| Compound | Symmetry | Functional | Result |
|---|---|---|---|
| monoclinic copper magnesium indium sulfide (Cu2MgIn2S5) | Cm, No. 8 | HSE06 hybrid DFT | energy of formation -0.81 eV per atom |
| orthorhombic barium ruthenium fluoride (BaRuF5) | P212121, No. 19 | r2SCAN+U | density 5.52 g/cm³; energy above competing phases -17 meV/atom |
| hexagonal V4CP2 | P-62m, No. 189 | r2SCAN meta-GGA | bulk modulus 222 GPa |
| triclinic NiCu2GeP4 | P1, No. 1 | r2SCAN+rVV10 | volume 15.5 Å³ per atom |